Simulation summary

Crystal, Case, Method, Remark, Quadrupole coupling C_Q of ¹⁷O [MHz], Field-gradient asymmetry η
am-InGaZnO4, "O atom (bonded to 3 Ga; 3.52 Å from the defect) at an O vacancy holding one H (charge -1; as H on metal; the missing O was bonded to 2 Ga and 1 Zn; nearest metals Zn at 1.6 Å, Ga at 1.8 Å, Ga at 1.9 Å, Zn at 3.2 Å and In at 3.3 Å)", r2SCAN meta-GGA, "such values missed their lab check; a learned potential made the glass; it may ionize in a larger cell; metals trap two of the electrons, and in HSE06 such forms are almost never as stable as charge +1", 5.66, 0.51